Computed values

## RuHfCa₂O₆ (P4/mmm)
PBE results
remark: doubtful
net spin moment: 0.20 μB/atom

## MgCaAsI (Pmm2)
PET-OMat-S (machine-learned potential) results
E_f: -0.92 eV atom⁻¹

## GaScO₃ (R3c), cell parameters taken from InGaO₃
PET-OMAD-S (machine-learned potential) results
elastic tensor component C44: 62.94 GPa

## SnS₂ (I4̄2d), (100) biaxial strain, ε = -1.5%
LDA results
cell length c: 10.28 Å
ρ_calc: 4.112 g cm⁻³
mean nearest-neighbour (NN) spacing: 2.393 Å
distance from sulfur to the closest atom in its first coordination shell: 2.392 Å
d_max from S to its first coordination shell: 2.394 Å
(100) out-of-plane strain: 1.653 %
measured: unstrained SnS2 (hexagonal, P-3m1): density 4.5 g/cm³